[r2SCAN+SOC] tetragonal Mg4AgGa5 [P4/mmm], (110) face, 8.5 Å film: calculated VBM–CBM gap = 0.0 eV
[r²SCAN] tetragonal K2TlFeO4 [I-4] (remark: not the ground state): calculated VBM–CBM gap = 0.7 eV
[optB88-vdW] orthorhombic CuBiS2 [Fdd2]: calculated VBM–CBM gap = 0.3 eV [observed: CuBiS2 (Pnma): band gap = 1.65 eV (approximate value)]
[HSE06] tetragonal SrIr2Si2 [I4/mmm]: calculated VBM–CBM gap = 0.0 eV
[HSE06] orthorhombic Pb2CdS3 [Imm2]: calculated VBM–CBM gap = 1.3 eV
[revPBE0] CdSnPAs [I212121]: calculated VBM–CBM gap = 1.4 eV
[GW (G0W0 from r2SCAN)] rhombohedral SnGe4SSe4 [R3m], (11-20) face, 3.9 Å film: calculated VBM–CBM gap = 2.3 eV
[rev-vdW-DF2] Ga4Sb3As [Cm]: calculated VBM–CBM gap = 0.0 eV [observed: GaAs0.25Sb0.75 (alloy, F-43m): band gap = 0.68 eV (polycrystal, 300 K, optical)]